DFT results

1. rearranged form of amorphous SiO2 with F, after adsorbing 5.5 HF per nm², removal of one surface atom as SiF4(g), 1.45 nm² cell: rev-vdW-DF2//r2SCAN+rVV10 (remark: not checked against measurements; a rebuilt layer, which a real surface needn't reach; an upper bound; one patch of a glass that a learned potential made) ΔE_rem (minimum over sites found, any ligands supplied by the surface) 0.74 eV